Simulation summary

[r2SCAN+rVV10] orthorhombic K2PtTe2 (#71), (010) slab, Te termination above K2Pt: outer atoms move out from slab middle (Te) = -0.09 Å
[r2SCAN with HSE06 band edges] tetragonal Ga2SiS (#122), sulfur antisite on the silicon site (S_Si) (remark: further charges may be stable): transition level above valence band (+2/0) = 1.45 eV, transition level below conduction band (+2/0) = 0.66 eV
[HSE06] natrotantite (Na2Ta4O11), (01-12) slab, 0.5 Na (out of NaO) termination above O, 2 O, Ta, O, Ta, O, Ta, 2 O, O, NaO and TaO, from the bulk band edges: electron affinity = 3.44 eV
[r2SCAN] monoclinic Sc6Zr2O (#12), (001) slab, a half layer of O termination above 2 Sc: outer atoms move out from slab middle (O) = -0.30 Å
[HSE06] GdLaSn2O7 (Fd-3m), random alloy: theoretical band gap = 4.47 eV
[r2SCAN] monoclinic Cu3AsSeS3 (#8), (001) slab, a half layer of SeS termination above 2 Cu: work function = 5.54 eV
[r2SCAN with HSE06 band edges] orthorhombic AgGaS2, gallium antisite on the silver site (Ga_Ag), in the growth environment that most promotes this defect (remark: further charges may be stable): formation energy with Fermi level in mid gap = 0.97 eV
[r2SCAN] Ruddlesden-Popper K3Cu2F7, (001) slab, F termination above K: moment within spheres of topmost atoms (Cu) = 0.75 μB
[r2SCAN] hexagonal MoN2 (#194), self-localized electron (remark: no self-trapped carrier was found): trapping energy = 0.00 eV
[r2SCAN] cubic HfNiCuIn (#216), (111) slab, a half layer of In termination above Cu: work function = 4.58 eV
[r2SCAN+rVV10 with HSE06 band edges] pyrophyllite dehydroxylate (Al2Si4O11), oxygen-site vacancy (V_O), position 1a, x/a = 0, y/b = 0, z/c = 0: emission width at 300 K (electron capture at charge +1) = 0.81 eV
[r2SCAN+rVV10 with HSE06 band edges] orthorhombic Sc3GaTe6 (#36), hydrogen interstitial (H_i), in the growth environment that most promotes this defect: formation energy with Fermi level in mid gap = 1.14 eV